DFT results

## α-GaN, boron-nitrogen pair (B_Ga–N_i), charge +2, spin 1/2, about Cs symmetry, nucleus: Ga with 4 N at 1.91 to 2.00 Å, 2.78 Å from the atom with the most spin, mean of 4 alike
DD-PBE0 on HSE06 geometries results
remark: the isotropic part lacks core polarization
isotropic hf interaction constant a of ⁶⁹Ga: 95.1 MHz
⁶⁹Ga anisotropic hyperfine parameter b (A∥ = a + 2b): 12.4 MHz